With r2SCAN meta-GGA, we obtain for CrInTe2 [P-3m1, no. 164] a mass per unit volume of 6.23 g/cm³, a formation energy with respect to competing phases of 76 meV per atom, a cohesive energy of the solid of 2.97 eV/atom and a density of states at the Fermi level of 0.31 per eV per atom.
Calculations on GaGeLiP2S2Zn [P-4, no. 81] with HSE06 hybrid DFT yield a formation energy per atom of -0.69 eV/atom.
Calculations on BiF6InRb [F-43m, no. 216] with r2SCAN meta-GGA yield a formation energy per atom of -2.52 eV/atom.
Calculations on ErHPo [P-6m2, no. 187] with r2SCAN meta-GGA (remark: 4f moments left out) yield a net spin moment of 0.00 Bohr magnetons per atom.
Calculations on tantalum dioxide fluoride [P3_121, no. 152] with r2SCAN meta-GGA yield a mass per unit volume of 6.43 g/cm³, a formation energy with respect to competing phases of -39 meV per atom and a cohesive energy of the solid of 6.87 eV/atom.
Calculations on Cs2S2Se2W [Pnma, no. 62] (temperature: 300) with r2SCAN meta-GGA yield a r2SCAN Boltzmann-transport lattice thermal conductivity κ_l along the best-conducting direction at room temperature of 0.28 W/(m·K), a directionally averaged lattice thermal conductivity κ_l at room temperature for a monoisotopic composition (Peierls–Boltzmann equation, r2SCAN) of 0.24 W/(m·K), a τ_4ph⁻¹/τ_tot⁻¹ for heat-carrying modes (r2SCAN-BTE, T = 300 K) of 22.8 %, a phonon mean-free-path at a normalised accumulated thermal conductivity of 0.5 at room temperature (Peierls–Boltzmann equation, r²SCAN) of 6.3 nm, a κ_L along a at room temperature (BTE, r2SCAN) of 0.22 W/(m·K) and a lattice contribution to the thermal conductivity along b at room temperature (Boltzmann transport, r2SCAN meta-GGA) of 0.28 W/(m·K).
Calculations on BeH3K [P6_3/mmc, no. 194] with r2SCAN meta-GGA yield a formation energy per atom of -0.23 eV/atom.
Calculations on Ga6GeLi [R-3m, no. 166] (no spin) with r2SCAN+rVV10 yield a volume of 20.2 A^3/atom.
With r2SCAN's bands fitted to HSE06's (with spin-orbit coupling), we obtain for ordered Cd0.5Zn0.5Sb [Pca2_1, no. 29] an input bandgap (HSE06+SOC) of 0.56 eV.
Calculations on ordered Mg0.5Zn0.5GeP2 [I-4, no. 82] with r2SCAN+rVV10 yield a G-modulus of 43 GPa and a modulus of elasticity in tension of 109 GPa.
With r2SCAN meta-GGA, we obtain for AgKO14Si4Ta2 [P2_1, no. 4] a volume of 13.8 A^3/atom.
Calculations on zinc-blende InP [F-43m] with ensemble Monte Carlo (on r2SCAN's valleys corrected by HSE06) yield a mean electron velocity over the first 50 nm of travel (E = 100 kV/cm) of 4.87 10⁷ cm/s and an electron drift velocity v_d at E = 100 kV/cm of 0.92 10⁷ cm/s.
With r2SCAN+U+rVV10 with independent particles and r2SCAN+U+rVV10's gap, at long wavelengths, we obtain for CuO3Y [Pnma, no. 62] a Δn(ω→0) in the IPA of 0.438 and an independent-particle refractive index in the long-wavelength limit of 3.09.
Calculations on ErMg2S2Se [P-3m1, no. 164] with r2SCAN meta-GGA yield a B_0 of 82 GPa.
Calculations on double perovskite GeLa2MgO6 with HSE06 hybrid DFT yield a computed band gap of 6.11 eV.
With HSE06+D3, we obtain for phosphorus(III) fluoride [Pnma, no. 62] a volume of 18.7 A^3/atom.
With HSE06 hybrid DFT, we obtain for N4TiZr2 [Pnma, no. 62] (remark: without LO-TO splitting) a highest-frequency Γ mode without LO–TO splitting of 840 cm⁻¹.
With r2SCAN+rVV10, we obtain for Cs2PtC18H18Br6 [P-3m1, no. 164] a computed band gap of 0.36 eV.
Calculations on the (100) CoGaGe2Mg2 surface [P-4m2, no. 115] (no spin) with r2SCAN meta-GGA yield a work function φ of 4.01 eV.
Calculations on the (111) Ac2AgIn surface [Fm-3m, no. 225] with r2SCAN+rVV10 yield a specific surface energy of 0.90 J m⁻².
With r2SCAN meta-GGA, we obtain for Fe3MnNi4 [I4/mmm, no. 139] a net spin moment of 1.93 Bohr magnetons per atom.
With HSE06 hybrid DFT, we obtain for cadmium(II) telluride (temperature: 300) a κ_ph at room temperature along the most thermally conductive direction, from the BTE at the HSE06 level of 6.83 W/(m·K), an average lattice thermal conductivity without isotope scattering at room temperature from the Boltzmann transport equation using HSE06 of 6.96 W/(m·K), a HSE06-BTE ratio of four-phonon to total scattering for heat-conducting modes at room temperature of 23.6 %, a HSE06 BTE mean free path Λ_50 at 50% thermal conductivity accumulation at room temperature of 183.5 nm, a HSE06 lattice thermal conductivity in the a direction at room temperature from the phonon BTE of 6.83 W/(m·K) and a κ_lat along the b axis at room temperature from the phonon Boltzmann equation in HSE06 of 6.83 W/(m·K). Experimentally, it has a thermal conductivity of 0.06 W/(cm K) (zincblende).
Calculations on the (0001) Al4Li5 surface [P-3m1, no. 164] with r2SCAN meta-GGA yield a specific surface energy of 0.65 J m⁻².
With r2SCAN meta-GGA, we obtain for Zn2SiO4 [Fd-3m] a formation energy per atom of -2.16 eV/atom. In the lab, Zn2SiO4 (willemite, R-3) shows a formation enthalpy of -1644 kJ/mol, or -2.434 eV/atom (298 K).
With r2SCAN meta-GGA, we obtain for KNa3Ta4Si8O28 [P1] a formation energy per atom of -2.95 eV/atom.
With r2SCAN meta-GGA, we obtain for CdHfN2 [R-3m, no. 166] a mass per unit volume of 10.45 g/cm³, a formation energy with respect to competing phases of 140 meV per atom and a cohesive energy of the solid of 5.21 eV/atom.
With r2SCAN+rVV10, we obtain for STe2Th [Cmcm, no. 63] a mass per unit volume of 7.71 g/cm³, a formation energy with respect to competing phases of 195 meV per atom, a cohesive energy of the solid of 4.90 eV/atom and a density of states at the Fermi level of 0.32 per eV per atom.
Calculations on C3ClSTa4 [R3m, no. 160] with DFT (PBEsol) yield a B_0 of 86 GPa.
With r2SCAN meta-GGA, we obtain for La8O3Sn4 [P4mm, no. 99] a G-modulus of 35 GPa and a modulus of elasticity in tension of 88 GPa.
With r2SCAN meta-GGA, we obtain for CuAg2Zn3 [P4/mmm] a root-mean-square band velocity at E_F of 13.28 10⁵ m/s.
With r2SCAN+rVV10, we obtain for Ga8Sn3Te17 [P4, no. 75] a formation energy per atom of -0.31 eV/atom.
Calculations on Ac2Ge4PdRh3 [P-4m2, no. 115] with r2SCAN with the coupling to phonons yield a r2SCAN Sommerfeld coefficient of 32.38 mJ/(mol K²).